DFT results

Within r²SCAN-D4//ωB97X-D3(BJ), the pre-reaction complex of the gas-phase protolysis ScCl₃ + CH₃OH → Sc(CH₃O)Cl₂ + HCl (spin-zero state) (remark: not checked against measurements) is found to have a ΔH(298 K) relative to separated reactants of -135.3 kJ/mol.